First-principles data

When Ag2Pd9Mn in P4/mmm, No. 123 is calculated with r²SCAN, the plasma frequency is 5.41 eV, the rms Fermi velocity is 4.42 ×10⁵ m/s, the resistivity times mean free path is 9.47 ×10⁻¹⁶ Ω m², the lowest plasma frequency is 5.24 eV, the highest plasma frequency is 5.50 eV and the resistivity times mean free path along best axis is 9.43 ×10⁻¹⁶ Ω m².
When Zn2PdMn in I4/mmm, No. 139 is calculated with r²SCAN, the plasma frequency is 4.41 eV, the rms Fermi velocity is 5.53 ×10⁵ m/s, the resistivity times mean free path is 15.2 ×10⁻¹⁶ Ω m², the lowest plasma frequency is 4.36 eV, the highest plasma frequency is 4.51 eV and the resistivity times mean free path along best axis is 13.9 ×10⁻¹⁶ Ω m².
We ran r²SCAN on In2Ir2RhMgY3 in Amm2, No. 38 and found that its plasma frequency is 2.98 eV, its rms Fermi velocity is 3.38 ×10⁵ m/s, its resistivity times mean free path is 21.0 ×10⁻¹⁶ Ω m², its lowest plasma frequency is 2.56 eV, its highest plasma frequency is 3.63 eV and its resistivity times mean free path along best axis is 13.6 ×10⁻¹⁶ Ω m².
When In6Ag2Ba in P4/mmm, No. 123 is calculated with r²SCAN, the plasma frequency is 5.30 eV, the rms Fermi velocity is 9.45 ×10⁵ m/s, the resistivity times mean free path is 17.7 ×10⁻¹⁶ Ω m², the lowest plasma frequency is 3.51 eV, the highest plasma frequency is 6.00 eV and the resistivity times mean free path along best axis is 14.4 ×10⁻¹⁶ Ω m².